{"formula": "monoclinic GaSbAl4N2P4", "sg": "Cm, No. 8", "xc": "DFT-PBEsol", "atomic volume [Å³ per atom]": 17.8}
{"formula": "hexagonal WRe2S4Se2", "sg": "P-6m2, No. 187", "xc": "r2SCAN+D3(BJ)", "ρ [g/cc]": 7.900, "average nearest-neighbor distance [angstrom]": 2.435, "a-axis lattice constant [angstrom]": 3.280, "lattice constant c [angstrom]": 19.01, "average nearest-neighbor distance at the 6-coordinate Re site [angstrom]": 2.389}
{"formula": "orthorhombic bismuth chloride", "sg": "Pmmn, No. 59", "xc": "DFT (LDA)", "median energy of optical transitions [eV]": 5.288}
{"formula": "cubic Nb6NiCu", "sg": "Pm-3, No. 200", "xc": "r2SCAN+rVV10", "atomic volume [Å³ per atom]": 16.3}
{"formula": "monoclinic AuBi", "sg": "P21/m, No. 11", "xc": "LDA (VWN)", "computed bandgap energy [eV]": 0.00}
{"formula": "AlB2-type molybdenum diboride", "case": "+1% uniaxial strain along [1-100], other dimensions held", "xc": "DFT-r2SCAN", "DOS near E_F (about ±0.2 eV) [states/eV per atom]": 0.481, "Fermi velocity averaged over the Fermi surface [10⁵ m/s]": 6.631, "energy relative to the unstrained structure [meV atom⁻¹]": 1.650, "tension-positive uniaxial stress [GPa]": 6.006}
{"formula": "tetragonal MoAl4", "sg": "I4/m, No. 87", "xc": "optB88-vdW", "atomic volume [Å³ per atom]": 15.4}
{"formula": "monoclinic HfZr2S3Se3", "sg": "Cm, No. 8", "case": "+1.6% biaxial strain in the (001) plane", "xc": "HLE16", "directionally averaged hole effective mass (harmonic mean) [mₑ]": 1.086}
{"formula": "monoclinic Ba3Sr2ZnO6", "sg": "C2, No. 5", "xc": "DFT-HSE06", "average nearest-neighbor distance at the 6-coordinate Zn site [angstrom]": 2.533}
{"formula": "Cd4ZnSeTe4", "sg": "Cm", "xc": "DFT-PBEsol", "atomic volume [Å³ per atom]": 31.5}
{"formula": "hexagonal ScMn6Al2Ge4", "sg": "P-6m2, No. 187", "case": "spins ferromagnetic", "xc": "DFT-PBEsol", "a-axis lattice constant [angstrom]": 4.982, "lattice constant c [angstrom]": 8.157, "ρ [g/cc]": 6.810, "average nearest-neighbor distance [angstrom]": 2.526}
{"formula": "trigonal GeSi2", "sg": "P-3m1, No. 164", "case": "+1.2% biaxial strain in the (0001) plane", "xc": "Tersoff (force field)", "atomic volume [Å³ per atom]": 21.2}